PBE gives the neutral Pb_Ti defect in tetragonal O3PbTi (space group P4mm, no. 99) (simulation box of 30 atoms) a calculated widest gap in the density of states around E_F of 1.719 eV and a calculated ε(lowest unoccupied) − ε(highest occupied) of 1.719 eV. PET-MAD-S 1.6 (machine-learned potential) gives ZrTaNb2N4 (space group P3m1) a bulk elastic modulus of 244 GPa. PET-OMat-S (machine-learned potential) predicts that monoclinic Ag2Cu3Ni (space group C2/m, no. 12) (remark: without LO-TO splitting) has a maximum zone-center phonon frequency (no LO-TO splitting) of 230 1/cm. PBEsol gives the (110) facet of tetragonal Au2CuSn (space group P4mm, no. 99) (5.0 Å thick layer) a mean density of states in a window of roughly ±0.2 eV centred on E_F of 0.489 states/eV per atom. rev-vdW-DF2 gives the neutral Te_S defect in hexagonal MoS2Te2W (space group P-6m2, no. 187) (24-atom supercell, referenced to the pure elements) a defect formation energy of 1.2 eV. PBEsol predicts that monoclinic C7Ge3Si2 (space group Cm, no. 8) has a ΔH_f of 0.7 eV per atom. r²SCAN gives the Nb_Mo defect in orthorhombic MoN (space group Amm2, no. 38) ((10-10)-oriented, in-plane biaxial strain of -3%, 1 of 16 sites doped) an energy of substitution of -1.7 eV. PBE gives a slab model of the (11-20) surface of AlBN2 (~7 Å thick, outermost N replaced by As) an ionisation energy of 5.2 eV.